With DFT (r2SCAN), we obtain for YHfZn2 [P4/mmm] a volume of 20 Å³/atom.